Simulation summary

r2SCAN meta-GGA gives neutral copper on the hafnium site (CuHf) in Hf$_3$RhCoCuAl$_3$ (P-6) (periodic cell with 27 atoms) a mean outward shift of the defect site's first shell of neighbours of -0.074 Å and a largest shift of a host atom of 0.427 Å.

SevenNet-0 (machine-learned potential) predicts that a molybdenum-on-silicon substitution (MoSi) in tantalum silicide TaSi$_2$ (P3$_2$12) (1 out of 18) has a substitution energy of 0.46 eV.

DFT (PBEsol) gives RhAg$_2$Au$_6$ intermetallic (Immm) a volume of 16.7 Å³/atom.

r2SCAN meta-GGA gives the (110) face of HfIrCuAl intermetallic (F-43m) (8.8 Å thick film) a mean distance to the nearest neighbour of 2.611 Å, a distance between the film's outermost nuclei of 6.845 Å and a shortest distance between two atoms of 2.557 Å.

DFT (PBEsol) gives neutral potassium on the tin site (KSn) (6-fold site) in potassium sodium tin chloride KNaSn$_2$Cl$_6$ (R3) (periodic cell with 30 atoms) (remark: doubtful: the moment doesn't fit the electron count, so bands are partly filled on this k-mesh) a net spin moment of the cell of 0.556 μB and a largest spin moment on one atom of 0.130 μB.

DFT (PBEsol) gives the (010) face of strontium calcium oxide SrCa$_5$O$_6$ (C2/m) (5.1 Å thick film) an ionization energy of 3.30 eV.

BEEF-vdW predicts that a germanium-on-tin substitution (GeSn) in palladium tin selenide Pd$_5$SnSe (P4/mmm) (1 out of 4) has a density of states within about 0.4 eV of the Fermi level of 0.577 states/eV per atom.

HSEsol gives the calcium nickel oxide CaNi$_4$O$_8$ (R-3m) a theoretical widest gap near the Fermi level of 1.411 eV, a theoretical gap between filled and empty levels of 1.411 eV and a largest spin moment on one atom of 1.686 μB.

HISS+SOC predicts that In$_2$Al$_3$P$_3$As$_2$ (Cm) has a theoretical smallest direct gap of 2.595 eV.

TASK predicts that an isolated sheet of H$_4$Al$_2$Si$_2$O$_9$ (P1) (thickness 1 layer) (remark: doubtful) has an ionization energy of 8.76 eV.

DFT-LDA predicts that the (11-20) face of Ga$_2$AlB$_2$As$_5$ (R3m) (3.7 Å thick film) has an ionization energy of 5.50 eV.

DFT-LDA gives the gold indium telluride AuInTe$_2$ (Pccm) a mean electron effective mass of 0.37 m_e.

DFT (PBEsol) gives the (11-20) face of sodium lithium beryllium arsenide NaLiBe$_2$As$_2$ (P-3m1) (3.8 Å thick film) an ionization energy of 4.15 eV.

GAM predicts that a manganese-on-silicon substitution (MnSi) in chromium silicide Cr$_3$Si (Pm-3n) (1 out of 8) has a density of states within about 0.4 eV of the Fermi level of 0.751 states/eV per atom, a spin polarisation near the Fermi level of 1.00 %, a net spin moment of the cell of 3.034 μB and a largest spin moment on one atom of 2.685 μB.

r2SCAN meta-GGA predicts that the (311) face of L12 PdCu$_3$ (5.5 Å thick film) has a mean distance to the nearest neighbour of 2.495 Å, a distance between the film's outermost nuclei of 4.328 Å and a shortest distance between two atoms of 2.451 Å.

r2SCAN+rVV10 predicts that Li substituting for Cu in Sr2Pt4CuAl3 (P-4m2) (1 in 4) has a density of states within about 0.4 eV of the Fermi level of 0.421 states/eV per atom.

PET-OMat-S (machine-learned potential) predicts that MoWFe$_4$Pt$_6$ intermetallic (I4/mmm) has a formation energy of -0.24 eV/atom.

HISS predicts that the (11-20) face of zirconium nitride Zr$_3$N$_2$ (R3m) (8.0 Å thick film) (remark: doubtful: it includes the strain energy of another functional's geometry) has a surface energy of 2.28 J/m2.

r2SCAN meta-GGA gives InGa4PSb4 (R3m) a lattice constant a of 4.305 Å, a lattice constant c of 52.94 Å, a density of 5.345 g/cm³, a mean distance to the nearest neighbour of 2.615 Å and a shortest distance between two atoms of 2.551 Å.

r2SCAN+D3(BJ)-ATM predicts that the (100) face of indium aluminum arsenide InAl$_2$As$_3$ (Pmn2$_1$) (6.2 Å thick film) has a theoretical band gap of 0.79 eV.

r2SCAN meta-GGA gives Au substituting for Si in SrSiO3 (Pm-3m) (1 in 8) a lattice constant a of 3.717 Å, a mean distance from the doped site to its 6 nearest neighbours of 2.023 Å and a change in volume per atom of 4.971 %.

PBEsol+DMFT predicts that Si substituting for Al in Co2FeAl (Fm-3m) (1 in 8) has a largest lasting moment of a d shell in the paramagnet of 2.561 μB and a largest instantaneous moment of a d shell of 2.771 μB.

HSE06 hybrid DFT predicts that a neutral La vacancy in CsLaCdTe3 (Cmcm) (36-atom cell) has a theoretical gap between filled and empty levels of 0.203 eV, a net spin moment of the cell of 1 μB and a largest spin moment on one atom of 0.140 μB.

HSE06 hybrid DFT predicts that a nitrogen-on-oxygen substitution (NO) (site 7 of 8) in lanthanum copper tungsten oxide LaCuW$_2$O$_8$ (P-1) (1 out of 16) has a theoretical widest gap near the Fermi level of 1.561 eV, a theoretical gap between filled and empty levels of 1.076 eV, a net spin moment of the cell of 1 μB and a largest spin moment on one atom of 0.726 μB.

DFT (PBEsol) predicts that an iron-on-tellurium substitution (FeTe) in TeO$_2$ (C2/c) (1 out of 8) has a theoretical widest gap near the Fermi level of 0.905 eV and a theoretical gap between filled and empty levels of 0.905 eV. Measurements on undoped TeO2 (α, P41212) find an optical gap of 3.75 eV.

DFT (PBEsol) gives the cesium lithium silver bromide Cs$_2$LiAgBr$_4$ (P4mm) a shear modulus (Hill average) of 5.25 GPa, a Young's modulus (Hill average) of 14.29 GPa, an elastic constant C11 of 24.28 GPa, an elastic constant C12 of 22.27 GPa, an elastic constant C13 of 6.98 GPa and an elastic constant C33 of 33.20 GPa.

r2SCAN meta-GGA predicts that the (010) surface of Y2PtSi (Amm2) (7.9 Å film) has a mean distance to the nearest neighbour of 2.706 Å, a distance between the film's outermost nuclei of 6.057 Å and a shortest distance between two atoms of 2.368 Å.

SevenNet-l3i5 (machine-learned potential) predicts that an arsenic-on-tin substitution (AsSn) in AuCu$_5$Sn$_6$ intermetallic (R-3) (1 out of 12) has a substitution energy of 0.20 eV.

r2SCAN meta-GGA gives a tantalum-on-niobium substitution (TaNb) (site 1 of 2) in hafnium niobium carbide HfNb$_3$C$_4$ (Cmmm) (1 out of 12) a substitution energy of -0.17 eV.

DFT (PBEsol) gives Zr2AuZn (P4/mmm) a bulk modulus of 124 GPa.

HSE06 hybrid DFT gives a bismuth-on-tin substitution (BiSn) (site 2 of 2) in cadmium tin selenide CdSn$_3$Se$_4$ (P4/mmm) (1 out of 12) (remark: doubtful: it includes the strain energy of another functional's geometry) a substitution energy of 0.59 eV.

DFT (PBEsol) predicts that the (10-10) face of Ba$_3$MnSb$_2$O$_6$ (P-3m1) (10.0 Å thick film) has an ionization energy of 2.86 eV.